Calculated properties

YNiSi$_3$ in Cmmm, no. 65 was studied in DFT (r2SCAN), where its v$_F$ equals 6.78 10⁵ m/s.